DFT results

When Ga$_{4}$La$_{9}$ (I4/m) is calculated with DFT (r2SCAN), the calculated band gap E$_{g}$ is 0.00 eV. We ran r2SCAN+U on HgCu$_{2}$Tl$_{3}$F$_{9}$ (C2) and found that its calculated band gap E$_{g}$ is 2.44 eV.